Computed values

With r2SCAN+rVV10, we obtain for ScIn2Se2S2 (#12) (spin polarisation off) a ΔEf of -1.1 eV atom⁻¹.

Calculations on Y3AsO7 (Cmcm) (no spin) with DFT (r2SCAN) yield a density ρ of 5.53 g cm⁻³ and a cohesion energy of 6.35 eV atom⁻¹.